First-principles data

Q: What does DFT (PBEsol) give for Sc2GaN3 (Immm) (same cell size and shape as Sc2AlN3)?
A: The mean distance to the nearest neighbour is 2.142 Å and the mean distance from the Ga site to its 6 nearest neighbours is 2.154 Å.

Q: What does r2SCAN meta-GGA give for a 2D form of BiIn3Se3Te3?
A: The mean distance to the nearest neighbour is 2.779 Å, the height between the outermost atoms is 6.927 Å, the lattice constant a is 4.140 Å, the lattice constant b is 7.328 Å and the mean distance from the In site to its 6 nearest neighbours is 2.952 Å.

Q: What does DFT (PBE) give for VN (vanadium nitride) (I4/mmm) (same cell size and shape as CrN)?
A: The mean distance to the nearest neighbour is 2.058 Å and the mean distance from the V site to its 6 nearest neighbours is 2.068 Å.

Q: What does DFT (PBEsol) give for Lu4In4AlGaN10 (Pm) (on the lattice of Sc4In4AlGaN10)?
A: The mean distance to the nearest neighbour is 2.218 Å and the mean distance from the Lu site to its 6 nearest neighbours is 2.262 Å.

Task: estimate the DFT (PBEsol) result for Ge3Si (P-4m2) (sheared by +3% between the [100] and [001] axes).
Answer: mean distance to the nearest neighbour 2.412 Å, shortest distance from Ge to its first shell of neighbours 2.399 Å and longest distance from Ge to its first shell of neighbours 2.469 Å

Task: estimate the DFT (PBEsol) result for zinc-blende SiGe (F-43m) (+1.5% biaxial strain in the (001) plane, other dimensions held).
Answer: mean distance to the nearest neighbour 2.422 Å, shortest distance from Si to its first shell of neighbours 2.422 Å and longest distance from Si to its first shell of neighbours 2.422 Å

Q: What does DFT (PBEsol) give for Ba2SrTi3O9 (Cm) ((001) in-plane biaxial strain of +2.25%, no out-of-plane cell relaxation)?
A: The mean distance to the nearest neighbour is 2.052 Å, the shortest distance from Ba to its first shell of neighbours is 2.761 Å and the longest distance from Ba to its first shell of neighbours is 2.989 Å.

Task: estimate the PBE+D3(BJ) result for TiZrS2Se2 (P-3m1) (same cell size and shape as HfZrS2Se2).
Answer: mean distance to the nearest neighbour 2.581 Å and mean distance from the Ti site to its 6 nearest neighbours 2.486 Å